Computed values

[r2SCAN meta-GGA] ScGaLi2O4 [I-4] (remark: without LO-TO splitting): ω_max(Γ) = 685 cm^-1
[PET-OMat-S+D3(BJ) (machine-learned potential)] Hf2SeS3 [P-3m1]: heat of formation = -1.61 eV atom⁻¹
[SCAN] Ni2CoFe [P4/mmm], +2% biaxial strain in the (001) plane: net magnetization = 1.50 μB/atom
[PET-OMAD-S (machine-learned potential)] SnHgAg2S2Te2 [Fmm2]: mean atomic volume = 28.2 Å³ per atom
[rVV10] PbP2Te4 [R-3m] (remark: doubtful: the gap is so narrow that the bands may be crossed or inverted): calculated lowest direct band-gap energy E_dir = 0.195 eV
[HSE06 hybrid DFT] ZrHfLa2O7 [Cm], at 15 GPa: calculated band gap = 4.67 eV
[r2SCAN meta-GGA] Cs2AgCl7 [I4/mmm], +2.4% uniaxial strain along [001]: lowest optical-branch frequency at the BZ center (negative for an imaginary mode) = 35.78 cm^-1
[DFT-LDA] CdPb3Se2Te2 [R3m]: directional harmonic mean hole mass ⟨1/m_h*⟩⁻¹ = 0.402 m0
[DFT (PBEsol)] Cu2SnS3 [Cc]: lowest optical-branch frequency at the BZ center (negative for an imaginary mode) = 55.25 cm^-1
[HSE06 hybrid DFT] CuPtTi [P-6m2]: bulk modulus B = 188 GPa
[HSEsol] AlTaMoC [P-6m2]: calculated band gap = 0.00 eV
[DFT-LDA] Cu2Zn3O5 [R3m] (remark: doubtful: it includes the strain energy of another functional's geometry): heat of formation = -1.26 eV atom⁻¹
[PBEsol+SOC] Ag4Co [I4/m]: net magnetization = 0.33 μB/atom
[DFT (PBEsol)] In2Tl2Br5Cl [P1] (remark: doubtful): directional harmonic mean hole mass ⟨1/m_h*⟩⁻¹ = 0.905 m0
[r2SCAN meta-GGA] PdRuGe [P63/mmc]: heat of formation = -0.15 eV atom⁻¹
[r2SCAN+D3(BJ)-ATM] Al2ZnSeS3 [Cm]: calculated band gap = 3.10 eV
[MACE-MPA-0 (machine-learned potential)] Al2VHf3C2 [P3m1] (remark: without LO-TO splitting): ω_max(Γ) = 497 cm^-1
[mBEEF] AgCuZrMg [F-43m]: heat of formation = -0.22 eV atom⁻¹
[optB88-vdW] D019 SnTi3 [P63/mmc]: density of states within about 0.2 eV of the Fermi energy = 1.147 states/eV per atom
[DFT (PBEsol)] MgCd3S4 [Amm2]: mean atomic volume = 24.1 Å³ per atom
[HSE03] PdY [Cmcm], -1.2% uniaxial strain along [010]: density of states within about 0.2 eV of the Fermi energy = 0.575 states/eV per atom, mean Fermi speed = 5.258 10⁵ m/s, strain energy E_s = 0.816 meV/atom, tension-positive uniaxial stress = -0.954 GPa
[DFT (PBEsol)] AlSiP [R3m] (remark: without LO-TO splitting): ω_max(Γ) = 491 cm^-1
[PET-OMAD-S (machine-learned potential)] AuTa4 [Fmmm], -1% biaxial strain in the (010) plane: strain energy E_s = 2.323 meV/atom, half-trace of the in-plane stress tensor (compression negative) = -2.204 GPa
[DFT-LDA] AgInTe2 [I-42d], -2.4% biaxial strain in the (100) plane: lowest optical-branch frequency at the BZ center (negative for an imaginary mode) = 20.55 cm^-1
[r2SCAN meta-GGA] GaAuBa4 [P4/mmm]: direction-averaged Drude plasma frequency = 3.014 eV, Drude ħω_p (ab-plane component) = 3.302 eV, Drude plasma energy ħω_p along the c axis = 2.332 eV, (ρλ)_avg over directions = 20.63 10⁻¹⁶ Ω m², resistivity–mean free path product in the basal plane = 17.35 10⁻¹⁶ Ω m², c-axis resistivity–mean free path product = 33.16 10⁻¹⁶ Ω m²
[PBEsol+D3(BJ)] InAuAgBS4 [I-4]: electron band mass = 0.11 m0
[r2SCAN+SOC] RuPtO4 [Cmmm], -1.2% biaxial strain in the (001) plane: mean atomic volume = 10.5 Å³ per atom
[AM05] Ca2Sb2O7 (calcium pyroantimonate) [C2/m]: electron band mass = 0.49 m0
[rSCAN] SnY2CaO [P4/mmm]: mean atomic volume = 21.7 Å³ per atom
[r2SCAN meta-GGA] MoRbTeO6 [P312], +1% uniaxial strain along [0001]: lattice constant a = 5.327 Å, unit-cell edge length c = 6.243 Å, ρ = 4.383 g/cm³, mean nearest-neighbour distance = 2.064 Å, shortest O–neighbor distance in the first coordination shell = 1.948 Å, maximum first-shell bond length around oxygen = 1.976 Å
[r2SCAN+D4] wurtz-stannite AgCd2GaSe4 [Pmn21]: electron band mass = 0.10 m0
[SCAN+rVV10] Hf3Te2 [I4/mmm], +3% uniaxial strain along [100]: mean atomic volume = 24.8 Å³ per atom